1. PbSnTe2 [R3m], neutral Te-on-Sn antisite, 28-atom cell, from the pure elements: DFT-PBEsol ΔEf 1.3 eV